DFT results

ordered Sb3Te0.5Se1.5 [No. 6], +1.2% biaxial strain in the (100) plane
functional: SOGGA
mean density of states in a window of roughly ±0.2 eV centred on EF: 0.423 states/eV per atom
strain energy: 1.301 meV atom⁻¹
mean in-plane stress σ∥ (positive = tensile): 0.888 GPa

Rb2NaZnF6 [I4/mmm], on the lattice of K2NaZnF6
functional: LDA
mean density of states in a window of roughly ±0.2 eV centred on EF: 0.834 states/eV per atom

Cs2KWBrCl5 [No. 107]
functional: LAK
mean density of states in a window of roughly ±0.2 eV centred on EF: 1.362 states/eV per atom

Ir3CuAl3 [R3m], -3.6% biaxial strain in the (10-10) plane
functional: vdW-DF-C09
mean density of states in a window of roughly ±0.2 eV centred on EF: 0.591 states/eV per atom

Ga2Al2N3P [No. 160], +1% biaxial strain in the (0001) plane
functional: LAK
mean density of states in a window of roughly ±0.2 eV centred on EF: 0.037 states/eV per atom

La4O3 [No. 139], -1% biaxial strain in the (001) plane
functional: optB88-vdW
mean density of states in a window of roughly ±0.2 eV centred on EF: 0.673 states/eV per atom

Rh [No. 225], +1.2% uniaxial strain along [111]
functional: revTPSS
mean density of states in a window of roughly ±0.2 eV centred on EF: 1.293 states/eV per atom
average vF: 6.128 10⁵ m/s
strain energy: 3.212 meV atom⁻¹
uniaxial normal stress (compression negative): 6.194 GPa

Ag7Pd2 [No. 139], on the lattice of Ag7Cu2
functional: r²SCAN
remark: doubtful
mean density of states in a window of roughly ±0.2 eV centred on EF: 0.293 states/eV per atom

Ag9Li [No. 47]
functional: r²SCAN
mean density of states in a window of roughly ±0.2 eV centred on EF: 0.258 states/eV per atom

ZrTa3Pt2Ge4 [No. 8]
functional: PBEsol
mean density of states in a window of roughly ±0.2 eV centred on EF: 0.380 states/eV per atom

ScCr2Si2 [No. 139]
functional: PBEsol
remark: not the ground state
mean density of states in a window of roughly ±0.2 eV centred on EF: 0.923 states/eV per atom
largest on-site spin moment: 0.397 μ_B

Ni5CdP [No. 123]
functional: PBEsol
mean density of states in a window of roughly ±0.2 eV centred on EF: 0.837 states/eV per atom
polycrystalline shear modulus in the Voigt-Reuss-Hill approximation: 70.58 GPa
E_Hill: 188.3 GPa
elastic stiffness constant C11: 259.6 GPa
elastic stiffness constant C12: 173.8 GPa
elastic stiffness constant C13: 141.3 GPa

BaLaTi2O6 [P4/mmm], at 10 GPa
functional: PBEsol
mean density of states in a window of roughly ±0.2 eV centred on EF: 0.243 states/eV per atom

Ag2InBi3 [No. 38], +0.5% biaxial strain in the (001) plane
functional: r²SCAN
mean density of states in a window of roughly ±0.2 eV centred on EF: 0.396 states/eV per atom

La4FeAg2 [C2/m], at 6 GPa
functional: optB88-vdW
mean density of states in a window of roughly ±0.2 eV centred on EF: 0.977 states/eV per atom

UCu5 [No. 216]
functional: LDA+SOC
mean density of states in a window of roughly ±0.2 eV centred on EF: 1.677 states/eV per atom

B2 MnPd [Pm-3m], -2.4% biaxial strain in the (001) plane
functional: OFR2
remark: not the ground state
mean density of states in a window of roughly ±0.2 eV centred on EF: 0.436 states/eV per atom
average vF: 5.557 10⁵ m/s
spin polarization ratio near the Fermi energy: -41.06 %
largest on-site spin moment: 4.013 μ_B
mean in-plane stress σ∥ (positive = tensile): 1.396 GPa
observed: unstrained MnPd (CuAuI type, P4/mmm): ordered moment 4.4 μB (for Mn, 298 K, neutron diffraction)

Co4Ni3Cu [P2/m], +1% uniaxial strain along [010]
functional: PBEsol
mean density of states in a window of roughly ±0.2 eV centred on EF: 1.080 states/eV per atom
spin polarization ratio near the Fermi energy: -70.37 %
largest on-site spin moment: 1.687 μ_B
strain energy: 1.049 meV atom⁻¹
uniaxial normal stress (compression negative): 3.005 GPa

Ba2FeTaO6 [No. 123]
functional: r²SCAN+rVV10
remark: not the ground state
mean density of states in a window of roughly ±0.2 eV centred on EF: 0.153 states/eV per atom
spin polarization ratio near the Fermi energy: -71.00 %
largest on-site spin moment: 3.978 μ_B

ZrPd2Sb [No. 194]
functional: PBEsol+SOC
mean density of states in a window of roughly ±0.2 eV centred on EF: 0.629 states/eV per atom

Cu6MgGe [No. 123]
functional: vdW-DF
mean density of states in a window of roughly ±0.2 eV centred on EF: 0.310 states/eV per atom

Hf2WSi2Ge [Cmmm]
functional: optB88-vdW
mean density of states in a window of roughly ±0.2 eV centred on EF: 0.555 states/eV per atom

TaTi2SiC4 [No. 156], -3% biaxial strain in the (10-10) plane
functional: HISS
mean density of states in a window of roughly ±0.2 eV centred on EF: 0.173 states/eV per atom
strain energy: 25.79 meV atom⁻¹
mean in-plane stress σ∥ (positive = tensile): -11.19 GPa

CuAg3 [No. 221]
functional: WC
remark: doubtful
mean density of states in a window of roughly ±0.2 eV centred on EF: 0.341 states/eV per atom

Ag [Im-3m], +2.4% uniaxial strain along [001]
functional: PBEsol
mean density of states in a window of roughly ±0.2 eV centred on EF: 0.276 states/eV per atom
average vF: 13.80 10⁵ m/s
uniaxial normal stress (compression negative): -1.563 GPa

Mg4La2PtZn [No. 38]
functional: r²SCAN+SOC
mean density of states in a window of roughly ±0.2 eV centred on EF: 0.576 states/eV per atom

CoNi2PdGe4 [No. 6]
functional: PBEsol
mean density of states in a window of roughly ±0.2 eV centred on EF: 0.330 states/eV per atom

CrN [No. 187]
functional: LDA
mean density of states in a window of roughly ±0.2 eV centred on EF: 0.689 states/eV per atom
average vF: 3.349 10⁵ m/s

Mo2Ni [No. 140], +1.6% biaxial strain in the (001) plane, other dimensions held
functional: LDA
mean density of states in a window of roughly ±0.2 eV centred on EF: 1.094 states/eV per atom

SnCd4Se4Te [No. 160], +2.4% biaxial strain in the (0001) plane, other dimensions held
functional: PBEsol
mean density of states in a window of roughly ±0.2 eV centred on EF: 0.146 states/eV per atom
strain energy: 11.25 meV atom⁻¹
mean in-plane stress σ∥ (positive = tensile): 3.166 GPa

Y2Al3Si2 [C2/m], -1.2% biaxial strain in the (100) plane
functional: HISS
mean density of states in a window of roughly ±0.2 eV centred on EF: 0.243 states/eV per atom

Hf6CdBi2 [No. 189]
functional: TM
mean density of states in a window of roughly ±0.2 eV centred on EF: 0.528 states/eV per atom